triclinic B12 Fe5 N12 Se5 (P1̄) was studied in r2SCAN, where its volume equals 13.4 Å³ per atom. tetragonal Fe2 Ga1 Nb2 Ru2 Ti1 (P4̄m2) was studied in PBEsol, where its volume equals 13.8 Å³ per atom. Within r2SCAN+rVV10, rhombohedral Mg3 P4 Y2 (R3̄m) is found to have a volume of 21.0 Å³ per atom. Within r2SCAN, HgMnS2 (R3m) is found to have a volume of 23.7 Å³ per atom. monoclinic Mo1 O7 Rh1 Ta1 (P2₁) was studied in r2SCAN+rVV10, where its volume equals 11.5 Å³ per atom. AlZrMoS5 (R-3m) was studied in r2SCAN+rVV10, where its volume equals 19.8 Å³ per atom. Within r2SCAN+U, NaMnCrO4 (Imma) is found to have a volume of 10.9 Å³ per atom. monoclinic Ga1 O2 Sc1 (P2₁/c) was studied in r2SCAN, where its volume equals 13.0 Å³ per atom.